Simulation summary

ReSi2 in I4/mmm by DFT-r2SCAN => formation enthalpy -0.14 eV/atom; vs experiment: formation enthalpy -16.6 kcal/mol (tetragonal)
SnTiAlLaO₆ in R3, rhombohedral by r²SCANh => static k value 52.6